Calculated properties

When amorphous Ge40As18S42 is calculated with HSE06 (remark: a learned potential made the glass), the calculated E<sub>gap</sub> (excl. tail states) is 1.89 eV. When amorphous Si18S82 is calculated with HSE06 (remark: a learned potential made the glass), the calculated E<sub>gap</sub> (excl. tail states) is 3.53 eV. We ran r²SCAN+D3 on amorphous Ga–Ge–Te (13 at.% Ga, 19 at.% Ge and 68 at.% Te) (remark: a learned potential made the glass) and found that its calculated E<sub>gap</sub> (excl. tail states) is 1.00 eV. We ran HSE06 on amorphous Ge–Te (16 at.% Ge and 84 at.% Te) (remark: a learned potential made the glass) and found that its calculated E<sub>gap</sub> (excl. tail states) is 1.18 eV. When amorphous Ga–Ge–S (15 at.% Ga, 40 at.% Ge and 45 at.% S) is calculated with r²SCAN+D3 (remark: a learned potential made the glass), the calculated E<sub>gap</sub> (excl. tail states) is 1.63 eV. We ran HSE06 on amorphous Sb22Ge15S63 (remark: a learned potential made the glass) and found that its calculated E<sub>gap</sub> (excl. tail states) is 2.82 eV. We ran HSE06 on amorphous SiS (atomic ratio Si:S = 20:80) (remark: a learned potential made the glass) and found that its calculated E<sub>gap</sub> (excl. tail states) is 3.61 eV. We ran HSE06 on amorphous Ge–S (21 at.% Ge and 79 at.% S) (remark: a learned potential made the glass) and found that its calculated E<sub>gap</sub> (excl. tail states) is 3.20 eV. We ran r²SCAN+D3 on amorphous Ga–Ge–S (14 at.% Ga, 40 at.% Ge and 46 at.% S) (remark: a learned potential made the glass) and found that its calculated E<sub>gap</sub> (excl. tail states) is 1.70 eV. We ran HSE06 on amorphous Ga–Ge–S (15 at.% Ga, 21 at.% Ge and 64 at.% S) (remark: a learned potential made the glass) and found that its calculated E<sub>gap</sub> (excl. tail states) is 2.93 eV. When amorphous Ge–S (35 at.% Ge and 65 at.% S) is calculated with r²SCAN+D3 (remark: a learned potential made the glass), the calculated E<sub>gap</sub> (excl. tail states) is 2.24 eV. We ran HSE06 on amorphous Ga–Ge–Si–S (15 at.% Ga, 25 at.% Ge, 10 at.% Si and 50 at.% S) (remark: a learned potential made the glass) and found that its calculated E<sub>gap</sub> (excl. tail states) is 2.35 eV. We ran r²SCAN+D3 on amorphous Ge–As–Te (7 at.% Ge, 27 at.% As and 66 at.% Te) (remark: a learned potential made the glass) and found that its calculated E<sub>gap</sub> (excl. tail states) is 0.98 eV. We ran HSE06 on amorphous Ge–As–Te–Se (18 at.% Ge, 27 at.% As, 39.6 at.% Te and 15.4 at.% Se) (remark: a learned potential made the glass) and found that its calculated E<sub>gap</sub> (excl. tail states) is 1.54 eV. When amorphous Ge–As–S (15 at.% Ge, 19 at.% As and 66 at.% S) is calculated with HSE06 (remark: a learned potential made the glass), the calculated E<sub>gap</sub> (excl. tail states) is 3.09 eV. When amorphous Ge–As–S (19 at.% Ge, 14 at.% As and 67 at.% S) is calculated with HSE06 (remark: a learned potential made the glass), the calculated E<sub>gap</sub> (excl. tail states) is 3.05 eV.